crystal & symmetry & functional & VRH shear modulus G [GPa] & Young's modulus (Voigt–Reuss–Hill average) [GPa] & c$_{11}$ [GPa] & c$_{12}$ [GPa] & c$_{13}$ [GPa] & c$_{33}$ [GPa] \\
\hline
Cu$_2$Pd$_5$Ti & I4/mmm & EAM (force field) & 36.23 & 100.4 & 176.9 & 123.2 & 139.7 & 161.7 \\